Calculations on MoOF4(a) → MoF4(a) + O(a) on the Mo(110) surface with a preadsorbed zinc density of 14.3 atoms/nm² (in-plane cell area 1.12 nm²) with rev-vdW-DF2 (remark: this method missed its lab check on clean surfaces' barriers; DFT didn't follow the whole path; it binds differently on the clean surface) yield a change in apparent activation energy relative to the clean surface, both measured from the gas phase of 3.97 eV.
With r²SCAN, we obtain for an In atom (with a share of the trapped electrons; neighbours O at 2.13, 2.16, 2.20 and 2.43 Å; nearest metal Zn at 2.80 Å; 2.62 Å from the defect) at interstitial H (charge -1; as a hydroxyl; nearest metals Zn at 2.3 Å, Zn at 2.4 Å, Ga at 2.6 Å, In at 2.6 Å and In at 3.0 Å) in a-In–Ga–Zn–O with cation ratio In:Ga:Zn = 1:3:2 (remark: not checked against measurements; a learned potential made the glass; metals trap two of the electrons, and in HSE06 such forms are almost never as stable as charge +1; without the cell's charged background, about 0.2 eV higher per unit of positive charge; with the core hole its sign may differ) an initial-state In 1s core-level shift (CLS) from the mean In binding energy in the defect-free film of 0.13 eV and an In 1s binding energy shift in the initial-state approximation, relative to the same atom without the defect of 0.39 eV.
Calculations on HF/HCl-induced Si–O scission in Si(OSiH3)(OH)F-OSiH3 (a cluster mimicking SiO2) in aqueous medium (associative route in 1 M pre-associated etchant with 3 extra explicit solvent waters) with PBE0-D3(BJ)/SMD//B3LYP-D4 (remark: this method missed its lab check) yield an effective activation Gibbs energy at 25 °C (maximum rise above the lowest preceding minimum, reactants included) of 56.2 kJ mol⁻¹ and a log10 of the reaction rate per bond in 1/s from the Eyring equation at 25 °C with the preassociated etchant complex at 1 M of 2.9.
Calculations on the band of the Ir-C stretch of CH3 bonded to Ir (one mode per cell) at the reacting site after the step SiMe3* → SiMe2* + Me* (earlier: SiMe3(NMe2) dissociates at its bond to NMe2) on clean Ir(111) surface (in-plane cell area of 1.0 nm²) with GGA-PBEsol (remark: not checked against measurements; the product may have lower forms) yield an out-of-plane IR intensity per cell of 0.1 km/mol.
With DFT-LDA, we obtain for perovskite BaTiO3:Bi,Li (1 Bi_Ba + 1 Li_Ba per 8 f.u.) (stress-free P4mm structure, most stable ordering found, pseudocubic frame with a ≤ b ≤ c) (remark: the same calculation in r2SCAN+rVV10 missed its lab check; the cell is polar, so this may be a frozen ferroelectric's response) an ω_soft (E ∥ a) of 70 cm⁻¹, an ω_soft (E ∥ b) of 70 cm⁻¹, an ω_soft (E ∥ c) of 177 cm⁻¹, a fractional soft-mode contribution to ε_ion along a of 0.12, a ratio of the soft-mode dielectric strength to the ionic permittivity along b of 0.12 and a soft-mode dielectric strength normalised to the sum over all polar phonons (E ∥ c) of 0.26.
With ωB97M-V//r2SCAN+rVV10, we obtain for acetic acid adsorbed on hydroxylated α-Al2O3(1-102), with 4.1 terminal OH and 4.1 bridging OH per nm² (non-dissociative adsorption, θ = 0.82 nm⁻²) (remark: not checked against measurements; a bond of the surface opens) an E_ads (negative for stable adsorption) of -2.09 eV.
With HSE06 ΔSCF on r2SCAN+rVV10 geometries, we obtain for an N atom (in C6H18N3Zr; bonded to 2 C and Zr) of the adsorbed product of the step O-H* + Zr(NMe2)4 → O-Zr(NMe2)3* + HNMe2 on hydroxylated (001) face of anatase-phase TiO2 bearing 4.7 terminal OH groups per square nanometer (θ = 0.78 nm⁻²) (remark: its lab check passed, but had no case like this; the real surface's full reconstruction is left out; the product may have lower forms) a N 1s core ionization energy (relative to the vacuum level of the surface with no adsorbate, calibrated using one experimental peak) of 403.06 eV.
Calculations on the Sr(Hf)–Nb(Hf) center in monoclinic HfO2 (#14) (charge 0, spin 1/2, about C1 symmetry, nucleus: O with 1 O at 2.08 Å and 4 Hf at 2.19 to 2.46 Å, 2.08 Å from the atom with the most spin) with r2SCAN on HSE06 geometries (remark: this charge is never the stable one; in a test radical the isotropic part was over 25% off the all-electron value) yield an isotropic ¹⁷O HFCC of -98.5 MHz and a ¹⁷O dipolar hyperfine coupling T (A∥ = a_iso + 2T) of -68.1 MHz.
With PBEsol on HSE06 geometries, we obtain for W(Hf) in HfO4Zr (#7) (polar orthorhombic phase, Hf and Zr in alternate (001) planes, charge 0, spin 1, about C1 symmetry, nucleus: O with 1 Hf at 2.05 Å, 1 W at 2.12 Å and 1 Zr at 2.13 Å, 2.12 Å from the atom with the most spin) an isotropic ¹⁷O HFCC of 0.88 MHz, a ¹⁷O dipolar hyperfine coupling T (A∥ = a_iso + 2T) of 1.68 MHz, a ¹⁷O nuclear quadrupole coupling e²Qq/h of 2.16 MHz and a Voronoi atomic spin population ρ of 0.063 electrons.
With ωB97M-V/C-PCM//B3LYP-D4, we obtain for GeH(SiH3)(OH)–SiH3 + H2O (aqueous Ge–Si cleavage assisted by H3PO4, SiGe cluster model) (3 additional explicit water molecules, 1 M etchant, direct pathway without adduct formation) (remark: this method missed its lab check) a free energy of the pre-reaction complex with respect to the isolated reactants at 25 °C of 28.7 kJ mol⁻¹, a ΔG(separated reactants → TS1) at 25 °C for Ge–Si cleavage with Ge–O formation and H transfer of 176.0 kJ mol⁻¹, a ΔG_INT1 vs. separate reactants (broken bond, new group on the central atom, 25 °C) of 175.2 kJ mol⁻¹, a free energy of intermediate 2, with the bond cleaved and a new group on the centre, relative to the isolated reactants at 25 °C of 174.8 kJ mol⁻¹ and a Gibbs free energy change from the separated reactants to the product complex at 25 °C of -3.3 kJ mol⁻¹.
With G0W0@ωB97X-D3(BJ)//ωB97X-D3(BJ), we obtain for gaseous Mo(Me-amd) (name: (N,N'-dimethylacetamidinato)molybdenum) (remark: not checked against measurements) a BE of occupied level 19 (levels counted from the highest, degeneracies grouped) of 16.1 eV, a BE of occupied level 20 (levels counted from the highest, degeneracies grouped) of 16.2 eV, a BE of occupied level 21 (levels counted from the highest, degeneracies grouped) of 17.2 eV, a BE of occupied level 22 (levels counted from the highest, degeneracies grouped) of 21.1 eV, a BE of occupied level 23 (levels counted from the highest, degeneracies grouped) of 22.8 eV and a BE of occupied level 24 (levels counted from the highest, degeneracies grouped) of 23.6 eV.
Calculations on the ligand transfer F* + SiCl3(CH3) → Cl* + SiFCl2(CH3), which hands Cl to a top Si atom (originally bonded to 3 N and 1 F) on β-Si3N4(0001) surface terminated with 6.0 F and 6.0 NH per nm² (surface area of 1.50 nm² per cell) with r2SCAN+rVV10 (remark: not checked against measurements) yield an E_ads of the reactant prior to reaction (more negative = stronger binding) of -0.42 eV, an overall reaction energy, separated reactants to separated products of 0.14 eV, a reaction energy before product desorption, relative to the separated reactants of -0.34 eV and a product desorption energy of 0.48 eV.
With HSE, we obtain for Mg on Sc's site next to Mg on Sc's site in cubic Sc2O3 (Ia-3) (in its lowest form at each charge) (remark: the pair may not be bound; not checked against measurements) a thermodynamic transition level ε(0/-2) relative to the valence band maximum at a hydrostatic volumetric strain of -1.5% of 1.383 eV, a thermodynamic transition level ε(0/-2) relative to the valence band maximum at a hydrostatic volumetric strain of +1.5% of 1.358 eV, a charge transition level ε(0/-2) relative to the VBM at -2% biaxial strain in the (001) plane, most favorable defect orientation of 1.428 eV, a charge transition level ε(0/-2) relative to the VBM at +2% biaxial strain in the (001) plane, most favorable defect orientation of 1.318 eV, an ε(0/-2) − E_VBM for the lowest-energy orientation under [110] uniaxial stress at -1% strain of 1.399 eV and an ε(0/-2) − E_VBM for the lowest-energy orientation under [110] uniaxial stress at +1% strain of 1.360 eV.
With HSE, we obtain for the C(N)–B(Si) center in sinoite (N2OSi2) (charge-state-specific ground-state geometry) (remark: not checked against measurements) an acceptor ionization energy (0/-) of 1.51 eV, a pressure coefficient of the energy separation from the VBM up to the (0/-1) level of 50 meV/GPa and a d(E_C − E_T)/dp, 0/-1 level of 8 meV/GPa.
With LAK on r2SCAN geometries, we obtain for an O atom (bonded to 2 In and 2 Zn; 3.49 Å from the defect) at interstitial H (charge +1; as a hydroxyl; nearest metals Zn at 2.3 Å, Zn at 2.3 Å, In at 2.5 Å, In at 2.6 Å and In at 2.7 Å) in amorphous oxide of In and Zn in the atomic ratio 5:1 (remark: such values missed their lab check; a learned potential made the glass) a ¹⁷O QCC (C_Q) of 3.56 MHz.
With RPBE, we obtain for ordered Si-for-As substitution (1 per 8 As sites) in AsGa (#216) (cell formula Ga8As7Si, SG F-43m, charge 0, shear plane (111), shear direction [11-2], other σ_ij = 0) a shear component of the Cauchy stress at an imposed shear strain of 21% of 4.27 GPa, a shear component of the Cauchy stress at an imposed shear strain of 24.5% of 4.65 GPa, a shear component of the Cauchy stress at an imposed shear strain of 28% of 4.95 GPa, a shear component of the Cauchy stress at an imposed shear strain of 31.5% of 5.13 GPa, a shear component of the Cauchy stress at an imposed shear strain of 35% of 5.14 GPa and a shear component of the Cauchy stress at an imposed shear strain of 38.5% of 4.99 GPa.
Calculations on the elementary step *SiH2Cl → *SiH2 + *Cl over Sc/Si-terminated ScSi(010) (lattice parameters ordered c < a < b) with r2SCAN+rVV10//rev-vdW-DF2 (remark: the same calculation in rev-vdW-DF2 missed its lab check) yield an activation energy (E_a) relative to the adsorbed reactant state of 0.01 eV.
Calculations on an N atom (bonded to H, and to 3 Ru of the surface) of intact adsorbed NH on (0001) face of ruthenium with 25% of its hcp hollows filled by oxygen in a 2×2 superstructure (θ = 0.99 nm⁻²) with r2SCAN+rVV10 yield a d_N-H of 1.02 Å, a minimum N–Ru bond distance to the substrate of 1.99 Å, a maximum N–Ru bond distance to the substrate of 2.00 Å and a height h above the top non-H atom of the adsorbate-free slab of 0.1 Å.
Calculations on NbN (Fm-3m) (in biaxial tension in (111), equal strains in the plane, free along its normal) with r²SCAN (remark: in r2SCAN the structure is unstable, or nearly so, even before it's strained) yield an in-plane normal stress along [1-10] at maximum stress (tension positive) of 35.1 GPa, a normal stress along the in-plane direction transverse to [1-10] at the highest stress (tensile positive, compressive negative) of 35.1 GPa, a shortest interatomic distance d(Nb–N) at the highest stress for pairs that were neighbours before straining of 2.31 Å and a d_max(Nb–N) at peak stress over pairs that are neighbors at zero strain of 2.31 Å.
Calculations on Ag on Zr's site in monoclinic ZrO2 (P21/c) (net spin 1 μB at charge -2 and 0 μB at charge -3) with HSE yield a configuration-coordinate difference ΔQ between the q = -2 and q = -3 equilibrium geometries of 4.84 amu^½ Å and a maximum atomic displacement between charge states -2 and -3 of 0.43 Å.
With HSE, we obtain for an O vacancy with added N near the interface of amorphous Al2O3 on amorphous InGaZnO4 (6.6 Å into the amorphous InGaZnO4 from interface 2) (remark: one site in one model; a metastable level; the glass itself may hold the carrier; includes a wider rearrangement of the stack; an unsure charge correction; its depth differs with its charge; this method missed its lab check) a thermodynamic transition level ε(+2/+1) relative to the valence band maximum of amorphous InGaZnO4 of 1.93 eV.
Calculations on the reaction Rh(EtCp)(chd)(g) + 9/2 CH3OH(g) → Rh(s) + 13/2 C2H4(g) + 9/2 HCHO(g) (chd: 1,3-cyclohexadiene) with ωB97M-V with measured sublimation enthalpies (remark: this method missed its lab check) yield an enthalpy of reaction at 298 K of 5.67 eV.
With LAK on r2SCAN geometries, we obtain for a Ga atom (neighbours O at 1.78, 1.93 and 2.11 Å; nearest metal Ga at 2.99 Å; 2.85 Å from the defect) with the most spin in its sphere at an O vacancy holding one H (charge 0; as H on metal; the missing O was bonded to 1 In and 2 Ga; nearest metals Ga at 1.7 Å, In at 2.2 Å, Ga at 2.9 Å, Ga at 3.2 Å and Ga at 3.6 Å) in a-In–Ga–Zn–O with cation ratio In:Ga:Zn = 1:4:1 (remark: a learned potential made the glass; it may ionize in a larger cell; this form is never the stable one in HSE06) a s-orbital spin population in the atom's PAW sphere of 0.163 electrons, a p spin population ρ_p inside the atom's PAW sphere of 0.080 electrons and a net spin of d character in the atom's projector augmented-wave sphere of 0.009 electrons.
Calculations on the reaction SiHCl3(g) → SiCl3* + H* (dissociative adsorption; SiCl3 goes to the Sn atom and H to the Ge atom) at neighbouring atoms of two dimers in one row (bare Ge and bare Sn) on clean Ge(001)-2×1 (2.56 nm² cell) with HSE06-D3(BJ)//r2SCAN+rVV10 (remark: not checked against measurements) yield an adsorption energy before reaction, E(adsorbed) − E(separated) of -0.60 eV and a reaction energy relative to the separated reactants of -1.24 eV.